tantalum nitride (P-6m2, hexagonal), Ca-for-Ta substitution by optB86b-vdW on r²SCAN geometries (remark: not checked against measurements; a structure wasn't relaxed in its final electronic state) → dissolution energy of Ca with elemental bulk Ca and Ta as reference states 2.60 eV
hydroxylated monoclinic HfO2(-111), with 2.3 terminal OH and 2.3 bridging OH per nm², O atom (in C8H19HfO3; bonded to H and Hf, and to Hf of the surface) of the adsorbed product of the step O-Hf(OtBu)3* + H2O → O-Hf(OH)(OtBu)2* + tBuOH (earlier: Hf(OtBu)4 binds at O-H and loses OtBu as tBuOH), coverage 0.76 per nm² by PBEsol ΔSCF on r²SCAN+rVV10 geometries (remark: its lab check passed, but had no case like this; the product may have lower forms) → O 1s core ionization energy (relative to the vacuum level of the surface with no adsorbate, calibrated using one experimental peak) 537.34 eV, O 1s CLS relative to the substrate component 1.99 eV